AlN (aluminum nitride) (P-6m2) by r2SCAN+rVV10 => highest zone-centre vibration of the computed cell 906.1 cm⁻¹
CsK3Ag4F12 (P422) by SevenNet-l3i5 (machine-learned potential) => highest zone-centre vibration of the computed cell 393.1 cm⁻¹, energy of mixing from CsAgF3 and KAgF3 in the I4/mcm structure -0.611 meV/atom